We ran r2SCAN on PbSnO4 in P2/c and found that its formation enthalpy is -1.4 eV/atom. We ran r2SCAN on hexagonal CaLaGa in P63/mmc and found that its formation enthalpy is -0.5 eV/atom. We ran r2SCANh on α-AgGaO2 in R-3m and found that its formation enthalpy is -1.4 eV/atom. When orthorhombic Pr2GaSe in Cmcm is calculated with r2SCAN, the formation enthalpy is -1.4 eV/atom.